{"compound": "RhH(PF3)4* → RhH(PF3)3* + PF3* on Rh(111) with 1.9 PF3/nm² preadsorbed", "system": "slab cell with a surface area of 1.57 nm²", "method": "optB88-vdW//rev-vdW-DF2", "remark": "the same calculation in rev-vdW-DF2 missed its lab check on clean surfaces' barriers; it binds differently on the clean surface; the clean surface's value is doubtful", "energy of the transition state less that on the clean surface, both relative to the gas [eV]": -0.69}
{"compound": "reaction Ru(EtCp)(dmpd)* → Ru(EtCp)* + dmpd* on Ru(0001) precovered with 7.5 CO per nm²", "system": "1.59 nm² cell, dmpd: 2,4-dimethylpentadienyl", "method": "r²SCAN+rVV10//rev-vdW-DF2", "remark": "the same calculation in rev-vdW-DF2 missed its lab check on clean surfaces' barriers; the barrier may be too high, as the path starts above the reactants' lowest state; DFT didn't follow the whole path; the clean surface's value is doubtful", "energy of the transition state less that on the clean surface, both relative to the gas [eV]": 0.48}
{"compound": "the reaction MoO2Br2* → MoO2Br* + Br* on Mo(321) precovered with 16.2 B per nm²", "system": "1.11 nm² cell", "method": "RPBE//rev-vdW-DF2", "remark": "the search may have missed a lower arrangement of the layer; the clean surface's value is doubtful", "energy of the transition state less that on the clean surface, both relative to the gas [eV]": 3.07}
{"compound": "fragmentation of surface-bound Si3H8 into surface-bound SiH3SiH2 and SiH3 on CoSi(100) with Co/Si termination and a pre-existing Si adlayer of 13.7 atoms nm⁻²", "system": "slab cell with a surface area of 1.17 nm²", "method": "RPBE//rev-vdW-DF2", "remark": "it binds differently on the clean surface", "energy of the transition state less that on the clean surface, both relative to the gas [eV]": 3.23}
{"compound": "the reaction N2H4* → 2 NH2* on Ir(111) precovered with 1.2 (EtCp) per nm²", "system": "1.61 nm² cell", "method": "optB88-vdW//rev-vdW-DF2", "remark": "the same calculation in rev-vdW-DF2 missed its lab check on clean surfaces' barriers; the clean surface's cell may differ in width", "energy of the transition state less that on the clean surface, both relative to the gas [eV]": 0.43}
{"compound": "Si2H6 decomposition (Si2H6* → 2 SiH3*) on Ni/Si-terminated NiSi(111) predosed with 8.6 CO per nm²", "system": "slab cell with a surface area of 1.16 nm²", "method": "optB88-vdW//rev-vdW-DF2", "remark": "the same calculation in rev-vdW-DF2 missed its lab check on clean surfaces' barriers; the saddle has no imaginary mode on a rigid slab; the surface itself rearranges; the layer rearranges into a higher form than its reference, and a lower one may exist; DFT didn't follow the whole path; it binds differently on the clean surface", "energy of the transition state less that on the clean surface, both relative to the gas [eV]": 1.40}
{"compound": "H loss from SiH3N(CH3)2* to form SiH2N(CH3)2* and H* on the Si-terminated (111) facet of C54-type TiSi2 already bearing 8.8 Br adatoms per nm²", "system": "slab cell with a surface area of 1.36 nm²", "method": "RPBE//rev-vdW-DF2", "remark": "the layer has a lower arrangement that the search missed; the surface itself rearranges; the search may have missed a lower arrangement of the layer; may include a further rebuilding of the surface; the layer is metastable; it binds differently on the clean surface", "energy of the transition state less that on the clean surface, both relative to the gas [eV]": 2.01}
{"compound": "the reaction SiH2I2* → SiHI2* + H* on Si-terminated CoSi2(111) precovered with 3.6 CO per nm²", "system": "1.12 nm² cell", "method": "rev-vdW-DF2", "remark": "this method missed its lab check on clean surfaces' barriers; the clean surface's value is doubtful", "energy of the transition state less that on the clean surface, both relative to the gas [eV]": 0.28}
{"compound": "reaction Al(CH3)2Cl* → Al(CH3)Cl* + CH3* on Al-terminated RuAl(100) precovered with 1.9 chd per nm²", "system": "1.61 nm² cell, chd: 1,3-cyclohexadiene", "method": "r²SCAN+rVV10//rev-vdW-DF2", "remark": "the same calculation in rev-vdW-DF2 missed its lab check on clean surfaces' barriers; the clean surface's cell may differ in width", "energy of the transition state less that on the clean surface, both relative to the gas [eV]": -0.13}
{"compound": "TaBr5(ads) → TaBr4(ads) + Br(ads) on Si-terminated TaSi2(10-12), N(CH3)2-precovered at 3.9 nm⁻²", "system": "slab cell with a surface area of 1.53 nm²", "method": "rev-vdW-DF2", "remark": "this method missed its lab check on clean surfaces' barriers; the surface itself rearranges; it binds differently on the clean surface", "energy of the transition state less that on the clean surface, both relative to the gas [eV]": 1.92}
{"compound": "reaction Ni(CH2CHCH2)(Cp)* → Ni(CH2CHCH2)* + (Cp)* on Al/Ni-terminated NiAl(110) precovered with 3.0 (Cp) per nm²", "system": "slab cell with a surface area of 1.64 nm²", "method": "rev-vdW-DF2", "remark": "this method missed its lab check on clean surfaces' barriers; the barrier may be too high, as the path starts above the reactants' lowest state; DFT didn't follow the whole path; the clean surface's cell may differ in width; the clean surface's value is doubtful", "energy of the transition state less that on the clean surface, both relative to the gas [eV]": 0.94}